With DFT-PBEsol, we obtain for a substitutional Pb impurity at the Al site (PbAl) in Ti₂IrPtCu₂Al₂ (P-4m2) (sublattice concentration 1/8) a substitution energy of 2.14 eV. Calculations on a substitutional Ge impurity at the In site (GeIn) (next to 4 As) in ordered InAs₀.₇₅Sb₀.₂₅ (Pmm2) (sublattice concentration 1/16) with DFT-HSE06 yield a calculated gap between filled and empty levels of 0.000 eV. Calculations on a (010)-oriented Mg₃Ga₂Al surface (Ibam) (d_slab = 21.3 Å) with DFT (LDA) yield a work function of 3.43 eV. With DFT-HSE06, we obtain for a substitutional Zn impurity at the Cd site (ZnCd) (site 7 of 8) in ordered CdS₀.₁₂₅Se₀.₈₇₅ (P3m1) (sublattice concentration 1/24) (remark: doubtful: it includes the strain energy of another functional's geometry) a substitution energy of -0.19 eV. With DFT-r2SCAN, we obtain for a substitutional P impurity at the Te site (PTe) (site 1 of 2) in SnPtS₃Te (Cm) (sublattice concentration 1/4) (remark: doubtful: it includes the strain energy of another functional's geometry) a substitution energy of 0.78 eV. Calculations on a substitutional Pt impurity at the Rh site (PtRh) in Mg₂NbRh₄In (P4/mmm) (sublattice concentration 1/16) with DFT-r2SCAN yield a lattice constant a of 4.383 Å, a lattice constant c of 6.442 Å, a mean distance from the doped site to its 14 nearest neighbours of 2.910 Å and a change in volume per atom of 0.459 %. With PET-OMAD-S (machine-learned potential), we obtain for Sr2PtIn6 (P-3m1) an energy of formation of -0.47 eV/atom. With DFT-PBEsol, we obtain for a substitutional Se impurity at the Bi site (SeBi) in IrAgBi₂O₈ (P2/m) (sublattice concentration 1/4) a substitution energy of 1.79 eV.